Calculated properties

At the r2SCAN meta-GGA level, the O(i)[0] defect in monoclinic hafnium dioxide (24-atom cell, O-rich growth conditions) (remark: doubtful: it includes the strain energy of another functional's geometry) shows an E_form of 1.76 eV.
According to r2SCAN meta-GGA, a neutral Nb vacancy (site 2 of 2) in Ta2Nb3N5 [P-6m2] (40-atom cell, from the pure elements) has an E_form of 3.96 eV.